When In$_2$GaPAs$_2$ (space group Cm) is calculated with DFT-PBEsol, the Voigt–Reuss–Hill shear modulus is 33.02 GPa and the E$_{Hill}$ is 84.39 GPa.

We ran MACE-MPA-0 (machine-learned potential) on Ga$_7$N$_3$As$_3$Sb (space group R3m) and found that its Voigt–Reuss–Hill shear modulus is 23.46 GPa, its E$_{Hill}$ is 63.09 GPa, its elastic stiffness constant C$_{11}$ is 89.70 GPa, its elastic stiffness constant C$_{12}$ is 44.96 GPa, its elastic stiffness constant C$_{13}$ is 57.14 GPa and its elastic stiffness constant C$_{33}$ is 125.4 GPa.

When CdZn$_5$Te$_6$ (space group P3m1) is calculated with DFT (LDA), the Voigt–Reuss–Hill shear modulus is 23.13 GPa, the E$_{Hill}$ is 60.57 GPa, the elastic stiffness constant C$_{11}$ is 85.01 GPa, the elastic stiffness constant C$_{12}$ is 39.51 GPa and the elastic stiffness constant C$_{13}$ is 30.51 GPa.

When anti-K2NiF4-type Sr$_4$Sb$_2$O is calculated with SevenNet-l3i5 (machine-learned potential), the Voigt–Reuss–Hill shear modulus is 18.42 GPa, the E$_{Hill}$ is 47.51 GPa, the elastic stiffness constant C$_{11}$ is 65.35 GPa, the elastic stiffness constant C$_{12}$ is 26.48 GPa, the elastic stiffness constant C$_{13}$ is 23.76 GPa and the elastic stiffness constant C$_{33}$ is 60.44 GPa.

When Hf2ZrSnS8 (space group I-42m) is calculated with MACE-MPA-0+D3(BJ) (machine-learned potential) (remark: doubtful: the cell is unstable against strain in DFT), the Voigt–Reuss–Hill shear modulus is 13.36 GPa, the E$_{Hill}$ is 38.45 GPa, the elastic stiffness constant C$_{11}$ is 161.4 GPa, the elastic stiffness constant C$_{12}$ is 85.23 GPa, the elastic stiffness constant C$_{13}$ is 71.63 GPa and the elastic stiffness constant C$_{33}$ is 166.7 GPa.

We ran rVV10 on InAlP$_2$ (space group P$\bar{4}$m2) (lattice fixed to that of GaAlP$_2$) and found that its Voigt–Reuss–Hill shear modulus is 35.94 GPa, its E$_{Hill}$ is 97.45 GPa, its elastic stiffness constant C$_{11}$ is 172.9 GPa, its elastic stiffness constant C$_{12}$ is 70.36 GPa and its elastic stiffness constant C$_{13}$ is 97.64 GPa.

We ran PET-OMat-S (machine-learned potential) on AgCuAl (space group P3m1) and found that its Voigt–Reuss–Hill shear modulus is 32.08 GPa, its E$_{Hill}$ is 87.53 GPa, its elastic stiffness constant C$_{11}$ is 146.1 GPa, its elastic stiffness constant C$_{12}$ is 91.30 GPa, its elastic stiffness constant C$_{13}$ is 76.22 GPa and its elastic stiffness constant C$_{33}$ is 189.2 GPa.

We ran PET-OMat-S (machine-learned potential) on InAl$_2$As$_3$ (space group P3m1) and found that its Voigt–Reuss–Hill shear modulus is 33.43 GPa, its E$_{Hill}$ is 84.45 GPa, its elastic stiffness constant C$_{11}$ is 108.8 GPa, its elastic stiffness constant C$_{12}$ is 36.91 GPa, its elastic stiffness constant C$_{13}$ is 30.56 GPa and its elastic stiffness constant C$_{33}$ is 121.2 GPa.

We ran GFN1-xTB (tight binding) on Al4As3Sb (space group Pmm2) (on the lattice of Ga4As3Sb) and found that its Voigt–Reuss–Hill shear modulus is 23.46 GPa, its E$_{Hill}$ is 57.71 GPa, its ν$_{VRH}$ is 0.230, its longitudinal sound speed in the polycrystalline material is 4.235 km s⁻¹, its transverse elastic wave velocity in the polycrystal is 2.507 km s⁻¹ and its θ$_D$ from elastic constants is 281.7 K.

When In$_2$AlSb$_3$ (space group I$\bar{4}$m2) is calculated with DFT-PBE (remark: doubtful: the result may have an error that comes from the set-up or the analysis), the Voigt–Reuss–Hill shear modulus is 20.69 GPa, the E$_{Hill}$ is 52.82 GPa, the elastic stiffness constant C$_{11}$ is 69.79 GPa, the elastic stiffness constant C$_{12}$ is 20.40 GPa, the ν$_{VRH}$ is 0.276 and the calculated Vickers hardness (empirical relation) is 3.124 GPa.

We ran PET-OMat-S (machine-learned potential) on In2GaPSb2 (space group P3m1) (on the lattice of In2GaAsSb2) and found that its Voigt–Reuss–Hill shear modulus is 22.35 GPa, its E$_{Hill}$ is 55.51 GPa, its elastic stiffness constant C$_{11}$ is 67.85 GPa, its elastic stiffness constant C$_{12}$ is 20.70 GPa, its elastic stiffness constant C$_{13}$ is 16.55 GPa and its elastic stiffness constant C$_{33}$ is 79.74 GPa.

When B1 InN is calculated with DFT-r2SCAN, the Voigt–Reuss–Hill shear modulus is 106.9 GPa, the E$_{Hill}$ is 269.1 GPa, the elastic stiffness constant C$_{11}$ is 289.9 GPa, the elastic stiffness constant C$_{12}$ is 133.6 GPa and the elastic stiffness constant C$_{44}$ is 131.9 GPa.

We ran SevenNet-0 (machine-learned potential) on CsRbPbCl$_6$ (space group F$\bar{4}$3m) and found that its Voigt–Reuss–Hill shear modulus is 2.94 GPa, its E$_{Hill}$ is 7.89 GPa, its elastic stiffness constant C$_{11}$ is 11.31 GPa, its elastic stiffness constant C$_{12}$ is 6.88 GPa, its elastic stiffness constant C$_{44}$ is 3.55 GPa and its ν$_{VRH}$ is 0.343.

When Al$_5$GaAs$_6$ (space group P31m) is calculated with DFT-PBE, the Voigt–Reuss–Hill shear modulus is 38.86 GPa, the E$_{Hill}$ is 97.50 GPa, the elastic stiffness constant C$_{11}$ is 123.2 GPa, the elastic stiffness constant C$_{12}$ is 43.86 GPa and the elastic stiffness constant C$_{13}$ is 30.19 GPa.

When BaMgTi2O6 (space group Pmm2) is calculated with MACE-MPA-0+D3(BJ) (machine-learned potential), the Voigt–Reuss–Hill shear modulus is 39.66 GPa, the E$_{Hill}$ is 97.58 GPa, the ν$_{VRH}$ is 0.230, the longitudinal sound speed in the polycrystalline material is 5.042 km s⁻¹, the transverse elastic wave velocity in the polycrystal is 2.985 km s⁻¹ and the θ$_D$ from elastic constants is 416.7 K.

We ran PET-OMat-S+D3(BJ) (machine-learned potential) on YInAlN$_3$ (space group C2/m) and found that its Voigt–Reuss–Hill shear modulus is 107.9 GPa, its E$_{Hill}$ is 270.7 GPa, its ν$_{VRH}$ is 0.254, its longitudinal sound speed in the polycrystalline material is 7.129 km s⁻¹, its transverse elastic wave velocity in the polycrystal is 4.093 km s⁻¹ and its θ$_D$ from elastic constants is 595.9 K.

When In$_4$PN$_3$ (space group P$\bar{4}$3m) is calculated with GFN1-xTB (tight binding), the Voigt–Reuss–Hill shear modulus is 24.38 GPa, the E$_{Hill}$ is 65.77 GPa, the elastic stiffness constant C$_{11}$ is 100.2 GPa, the elastic stiffness constant C$_{12}$ is 58.74 GPa, the elastic stiffness constant C$_{44}$ is 27.15 GPa and the ν$_{VRH}$ is 0.349.

We ran DFT-PBE on PdS (space group P4$_2$/mmc) and found that its Voigt–Reuss–Hill shear modulus is 20.52 GPa, its E$_{Hill}$ is 57.56 GPa, its elastic stiffness constant C$_{11}$ is 137.2 GPa, its elastic stiffness constant C$_{12}$ is 45.30 GPa, its elastic stiffness constant C$_{13}$ is 91.36 GPa and its elastic stiffness constant C$_{33}$ is 215.8 GPa.

When W$_3$Nb$_3$PtAg (space group Pmmm) is calculated with PET-MAD-S 1.6 (machine-learned potential), the Voigt–Reuss–Hill shear modulus is 66.94 GPa, the E$_{Hill}$ is 181.6 GPa, the ν$_{VRH}$ is 0.357, the longitudinal sound speed in the polycrystalline material is 4.615 km s⁻¹, the transverse elastic wave velocity in the polycrystal is 2.179 km s⁻¹ and the θ$_D$ from elastic constants is 285.7 K.

We ran PET-OMat-S (machine-learned potential) on In4AuAlAs5P (space group Cm) and found that its Voigt–Reuss–Hill shear modulus is 19.10 GPa, its E$_{Hill}$ is 51.34 GPa, its ν$_{VRH}$ is 0.344, its longitudinal sound speed in the polycrystalline material is 3.809 km s⁻¹, its transverse elastic wave velocity in the polycrystal is 1.859 km s⁻¹ and its θ$_D$ from elastic constants is 206.6 K.

When TaNbW$_2$Al$_{12}$ (space group Pmmm) is calculated with PET-OMat-S (machine-learned potential), the Voigt–Reuss–Hill shear modulus is 76.65 GPa, the E$_{Hill}$ is 192.5 GPa, the ν$_{VRH}$ is 0.256, the longitudinal sound speed in the polycrystalline material is 6.027 km s⁻¹, the transverse elastic wave velocity in the polycrystal is 3.454 km s⁻¹ and the θ$_D$ from elastic constants is 457.3 K.

When Ba$_2$TaSnO$_6$ (space group P4/mmm) is calculated with SevenNet-l3i5 (machine-learned potential), the Voigt–Reuss–Hill shear modulus is 77.68 GPa, the E$_{Hill}$ is 186.0 GPa, the elastic stiffness constant C$_{11}$ is 251.6 GPa, the elastic stiffness constant C$_{12}$ is 53.44 GPa, the elastic stiffness constant C$_{13}$ is 38.34 GPa and the elastic stiffness constant C$_{33}$ is 174.1 GPa.

We ran PET-MAD-S 1.6+D3(BJ) (machine-learned potential) on Zn4SSeTe2 (space group Amm2) and found that its Voigt–Reuss–Hill shear modulus is 26.77 GPa and its E$_{Hill}$ is 69.54 GPa.

When cubic AlBiO$_3$ is calculated with DFT-r2SCAN, the Voigt–Reuss–Hill shear modulus is 130.1 GPa, the E$_{Hill}$ is 323.6 GPa, the elastic stiffness constant C$_{11}$ is 348.7 GPa, the elastic stiffness constant C$_{12}$ is 141.5 GPa and the elastic stiffness constant C$_{44}$ is 151.4 GPa.